Computed values

compound  case  theory  Eckart tunneling factor at the highest transition state (100 °C)  Eckart tunneling factor at the highest transition state (200 °C)  Eckart tunneling factor at the highest transition state (300 °C)  Eckart tunneling factor at the highest transition state (400 °C)
the gas-phase abstraction WOCl4 + H → WOCl3 + HCl  -  ωB97M-V//ωB97X-D3(BJ)  1.3  1.2  1.1  1.1
gas-phase reaction MoOCl4 + SiF(OSiH3)3 → MoOCl3F + SiCl(OSiH3)3  second reactant: a molecular model of a fluoride; surface modeled: silica  ωB97M-V//ωB97X-D3(BJ)  1  1  1  1